- bare Pd(111) slab, surface Pd atom (bonded to 9 Pd, and to O of the adsorbate; level with the adsorbate-free surface's top heavy atom; one of 3 alike) beside reacted H2O2 (split into 2 × OH (on Pd)), surface coverage 0.95 nm⁻²: RPBE ΔSCF on r2SCAN+rVV10 geometries (remark: other products may be lower) binding energy of the Pd 3d5/2 photoemission line (zero at the Fermi level, calibrated using one measured line) 335.27 eV, E_B(Pd 3d5/2) − E_B(substrate Pd 3d5/2) 0.18 eV